bare Ru(0001) surface, reaction RuCp2 → C10H9Ru* + H* (by C-H scission; RuCp2 = bis(cyclopentadienyl)ruthenium) at a full inhibitor layer of bis(dimethylamino)dimethylsilane (bound by SiMe2(NMe2)2 → SiC6H17N2* + ½ H2; 1.9 per nm²), slab cell with a surface area of 1.57 nm² by optB88-vdW//r²SCAN+rVV10 (remark: not checked against measurements; an unconfirmed saddle; the inhibitors move aside, over an unknown barrier) -> transition-state energy relative to the separated reactants 0.74 eV, activation energy Ea referenced to the adsorbed state 1.62 eV, change in transition-state energy on inhibition, inhibited minus uninhibited, most favourable site on each surface 2.30 eV